DFT results

At the r²SCAN with HSE06 band edges level, O vacancy in Ba3SrSb2O9 (P-1) (site 2i at 0.05 0.56 0.23) (remark: further charges may be stable) shows a (0/2+) thermodynamic transition level above the valence band edge of 2.84 eV and a (0/2+) thermodynamic transition level below the conduction band edge of 2.28 eV.
According to r2SCAN, Ni<sub>3</sub>(O<sub>2</sub>)<sub>4</sub> (R-3) has a minimum O–O interatomic distance of 1.40 Å and a Ni–O nearest-neighbor distance of 1.97 Å.
At the r2SCAN level, Y<sub>3</sub>AlC(210) (Pm-3m) (terminated by half a plane of YAl, with Y<sub>2</sub>C beneath) shows an E<sub>surf</sub> of 1.55 J/m².
According to HSE06, the (01-13) surface of Ca3Cu2Zn2As4 (P-3m1) (ending in Zn over As, from the bulk band edges) has an electron affinity of 2.85 eV.